formula, case, functional, remark, result
"Si(100)-(2×1), with one OH and one H on each dimer, and every OH on the same side of the row", "reaction O-H* + O-HfCl3* → (O)2HfCl2* + HCl (later ligand exchange; following O-H* + HfCl4 → O-HfCl3* + HCl; the grafted Hf is bonded to one O and one OH of the surface), 1.18 nm² cell", transition-state theory on r2SCAN+rVV10, this method missed its lab check on barriers; the products lie above the transition state, log10 of the rate constant of crossing the barrier in s⁻¹ (100 °C) 5.4; log10 of the rate constant of crossing the barrier in s⁻¹ (200 °C) 6.8; log10 of the rate constant of crossing the barrier in s⁻¹ (300 °C) 7.8; log10 of the rate constant of crossing the barrier in s⁻¹ (400 °C) 8.5
amorphous SiO2 with 4.1 OH per nm², "reaction O-H* + O-SiCl3* → (O)2SiCl2* + HCl (later ligand exchange; following O-H* + SiCl4 → O-SiCl3* + HCl; the grafted Si is bonded to one O of the surface), 1.45 nm² cell", transition-state theory on r2SCAN+rVV10, this method missed its lab check on barriers; one patch of a glass that a learned potential made, log10 of the rate constant of crossing the barrier in s⁻¹ (100 °C) -2.4; log10 of the rate constant of crossing the barrier in s⁻¹ (200 °C) 0.5; log10 of the rate constant of crossing the barrier in s⁻¹ (300 °C) 2.3; log10 of the rate constant of crossing the barrier in s⁻¹ (400 °C) 3.6
"otherwise clean Si(001)-2×1, with its top three layers of Ge", "reaction Cl* + H* → HCl(g) (recombinative desorption) at the two atoms of one dimer (Ge-Cl and Ge-H), 2.36 nm² cell", transition-state theory on rev-vdW-DF2//r2SCAN+rVV10, r2SCAN+rVV10 missed its lab check on barriers, log10 of the rate constant of crossing the barrier in s⁻¹ (400 °C) 1.7; log10 of the rate constant of crossing the barrier in s⁻¹ (600 °C) 4.3; log10 of the rate constant of crossing the barrier in s⁻¹ (800 °C) 6.0; log10 of the rate constant of crossing the barrier in s⁻¹ (1000 °C) 7.2
β-Si3N4(0001) with mixed NH2 (6.0 per nm²) and NH (6.0 per nm²) termination, "reaction N-MoF5* + NH3 + NH3 → N-MoF4(NH2)* + NH3·HF (co-reactant's ligand exchange; following N-H* + MoF6 → N-MoF5* + HF; the grafted Mo is bonded to one N of the surface; one surface proton has also moved), 1.50 nm² cell", transition-state theory on r2SCAN+rVV10, this method missed its lab check on barriers; the products lie above the transition state; the relay never takes the proton, "log10 of the rate constant of crossing the barrier in s⁻¹ (from the adsorbed state, 100 °C) 2.4; log10 of the rate constant of crossing the barrier in s⁻¹ (from the adsorbed state, 200 °C) 4.3; log10 of the rate constant of crossing the barrier in s⁻¹ (from the adsorbed state, 300 °C) 5.6; log10 of the rate constant of crossing the barrier in s⁻¹ (from the adsorbed state, 400 °C) 6.5"
"otherwise H-covered germanium(001)-2×1, strained by −1.5% in-plane", "reaction Cl* + H* → HCl(g) (recombinative desorption) with one atom from each of two neighbouring top atoms that aren't dimerised (GeH-Cl and GeH-H), 2.48 nm² cell", transition-state theory on HSE06-D3(BJ)//r2SCAN+rVV10, r2SCAN+rVV10 missed its lab check on barriers; a lower path may exist, log10 of the rate constant of crossing the barrier in s⁻¹ (300 °C) -3.6; log10 of the rate constant of crossing the barrier in s⁻¹ (400 °C) -1.1; log10 of the rate constant of crossing the barrier in s⁻¹ (500 °C) 0.8
otherwise clean Si(001)-2×1 with one C atom at the nearest like top-layer site not bonded to the site, "reaction H* + H* → H2(g) (recombinative desorption) at the two atoms of one dimer (Si-H and Si-H), 2.36 nm² cell", transition-state theory on RPBE//r2SCAN+rVV10, r2SCAN+rVV10 missed its lab check on barriers, log10 of the rate constant of crossing the barrier in s⁻¹ (400 °C) -3.3; log10 of the rate constant of crossing the barrier in s⁻¹ (600 °C) 0.5; log10 of the rate constant of crossing the barrier in s⁻¹ (800 °C) 3.0; log10 of the rate constant of crossing the barrier in s⁻¹ (1000 °C) 4.6
Cl-covered W(110) (3.5 Cl atoms per nm² on the terrace), "etch step *WO2 + *Cl → WO2Cl(g) (the W is an adatom, and takes Cl from the terrace), 1.13 nm² cell", transition-state theory on r2SCAN+rVV10, not checked against measurements; a higher saddle may lie on the way; the products lie above the transition state, log10 of the rate constant of crossing the barrier in s⁻¹ (25 °C) -3.2; log10 of the rate constant of crossing the barrier in s⁻¹ (250 °C) 3.7; log10 of the rate constant of crossing the barrier in s⁻¹ (600 °C) 7.4